Crystal & Space group & Theory & Remark & E$_{mix}$ (ref. MgAg$_{2}$GeTe$_{4}$ and MgAg$_{2}$SiTe$_{4}$, both I-4) [meV/atom] \\
\hline
Mg$_{2}$Ag$_{4}$SiGeTe$_{8}$ & C2 & r2SCAN+D3(BJ) & doubtful: it includes the strain energy of another functional's geometry & 0.422 \\